First-principles data

SiH2(NMe2)2 adsorbed on Ir(111), with a quarter layer of O in fcc hollows (2×2), coverage 0.98 per nm², intact | r2SCAN+rVV10 (remark: at best metastable, as a reacted form is lower in r2SCAN+rVV10) | E_def(surface): 0.07 eV | adsorbate deformation energy: 0.60 eV | interaction energy of the deformed adsorbate and surface: -2.49 eV | nonlocal vdW term of the adsorption energy: -0.72 eV
Zr(OtBu)4 adsorbed on hydroxylated α-Al2O3(0001), with 15.3 bridging OH per nm², coverage 0.73 per nm², intact | r2SCAN+rVV10 | E_def(surface): 0.01 eV | adsorbate deformation energy: 0.03 eV | interaction energy of the deformed adsorbate and surface: -1.09 eV | nonlocal vdW term of the adsorption energy: -0.80 eV
bis(N,N'-diisopropylacetamidinato)manganese adsorbed on α-cristobalite SiO2(101) with 4.9 single silanols per nm², coverage 0.61 per nm², intact | r2SCAN+rVV10 (remark: at best metastable, as a reacted form is lower in r2SCAN+rVV10) | E_def(surface): 0.29 eV | adsorbate deformation energy: 0.15 eV | interaction energy of the deformed adsorbate and surface: -1.59 eV | nonlocal vdW term of the adsorption energy: -0.66 eV
Si0.5Ge0.5(100)-(2×1) with Cl-capped dimers (one Cl per dimer atom) and adsorbed O3, coverage 0.82 per nm², intact | r2SCAN+rVV10 (remark: one random arrangement of the alloy; at best metastable, as a reacted form is lower in r2SCAN+rVV10; a bond of the surface opens) | E_def(surface): 2.67 eV | adsorbate deformation energy: 2.06 eV | interaction energy of the deformed adsorbate and surface: -6.25 eV | nonlocal vdW term of the adsorption energy: -0.25 eV | zero-point vibrational energy difference upon adsorption: 0.06 eV | highest harmonic wavenumber of the adsorbate: 887 cm^-1
B2H6 adsorbed on fluorinated monoclinic HfO2(001), with 7.6 bridging F per nm², coverage 0.95 per nm², intact | r2SCAN+rVV10 (remark: one of several forms of this termination; the surface is metastable, as it has a lower form; at best metastable, as a reacted form is lower in r2SCAN+rVV10) | E_def(surface): 0.05 eV | adsorbate deformation energy: 0.03 eV | interaction energy of the deformed adsorbate and surface: -0.63 eV | nonlocal vdW term of the adsorption energy: -0.22 eV
SiMe2Cl2 adsorbed on Ru(0001), with a full layer of H in fcc hollows, coverage 0.99 per nm², intact | r2SCAN+rVV10 | E_def(surface): 0.00 eV | adsorbate deformation energy: 0.00 eV | interaction energy of the deformed adsorbate and surface: -0.44 eV | nonlocal vdW term of the adsorption energy: -0.36 eV
CH2 adsorbed on Cl-terminated Si(100)-(2×1) with one Cl per dimer atom, coverage 0.85 per nm², intact | r2SCAN+rVV10 (remark: distant slab atoms move, so it may depend on the cell's size; at best metastable, as a reacted form is lower in r2SCAN+rVV10) | E_def(surface): 2.21 eV | adsorbate deformation energy: 0.22 eV | interaction energy of the deformed adsorbate and surface: -4.09 eV | nonlocal vdW term of the adsorption energy: -0.19 eV | zero-point vibrational energy difference upon adsorption: 0.26 eV | highest harmonic wavenumber of the adsorbate: 3159 cm^-1
clean anatase TiO2(101) with adsorbed SO2, coverage 0.86 per nm², intact | r2SCAN+rVV10 | E_def(surface): 3.26 eV | adsorbate deformation energy: 0.54 eV | interaction energy of the deformed adsorbate and surface: -4.82 eV | nonlocal vdW term of the adsorption energy: -0.28 eV | zero-point vibrational energy difference upon adsorption: 0.08 eV | highest harmonic wavenumber of the adsorbate: 977 cm^-1
benzene adsorbed on β-Si3N4(0001) with 6.0 F and 6.0 NH per nm², coverage 0.67 per nm², intact | r2SCAN+rVV10 | E_def(surface): 0.01 eV | adsorbate deformation energy: 0.00 eV | interaction energy of the deformed adsorbate and surface: -0.43 eV | nonlocal vdW term of the adsorption energy: -0.27 eV
NMe3 adsorbed on bare Cu(111), coverage 1.14 per nm², intact | r2SCAN+rVV10 | E_def(surface): 0.11 eV | adsorbate deformation energy: 0.04 eV | interaction energy of the deformed adsorbate and surface: -1.19 eV | nonlocal vdW term of the adsorption energy: -0.42 eV
N2O adsorbed on hydroxylated monoclinic ZrO2(-111), with 4.5 bridging OH per nm², coverage 0.75 per nm², intact | r2SCAN+rVV10 | E_def(surface): 0.02 eV | adsorbate deformation energy: 0.01 eV | interaction energy of the deformed adsorbate and surface: -0.51 eV | nonlocal vdW term of the adsorption energy: -0.18 eV | zero-point vibrational energy difference upon adsorption: 0.03 eV | highest harmonic wavenumber of the adsorbate: 2359 cm^-1
HfCp2Cl2 adsorbed on TiN(111), with a full layer of O in the places of the next N, coverage 1.08 per nm², intact | r2SCAN+rVV10 (remark: an idealized termination; a bond of the surface opens) | E_def(surface): 1.50 eV | adsorbate deformation energy: 0.23 eV | interaction energy of the deformed adsorbate and surface: -2.58 eV | nonlocal vdW term of the adsorption energy: -0.54 eV